First-principles data

Au6Cu5In, (001) film, about 13 Å thick ({110} on the underlying cubic axes), with Ag for the outermost Au by HSE06 -> average DOS within approximately ±0.2 eV of the Fermi level 0.218 states/eV per atom